DFT results

* YLu3Zr2P6 (Amm2): r²SCAN mean distance from Lu to its 6 nearest neighbours 2.733 Å
* SrLuAgSe₃ (C2/m, No. 12): r²SCAN mean distance from Lu to its 6 nearest neighbours 2.835 Å
* La2Lu2S4TeSe (C2): HSE mean distance from Lu to its 6 nearest neighbours 2.793 Å, mean distance from La to its 6 nearest neighbours 2.930 Å
* LuScTi₂O₇ (C2, No. 5): r²SCAN mean distance from Lu to its 6 nearest neighbours 2.214 Å, mean distance from Sc to its 6 nearest neighbours 2.132 Å
* LuScBiTe (P1, No. 1): r²SCAN mean distance from Lu to its 6 nearest neighbours 3.041 Å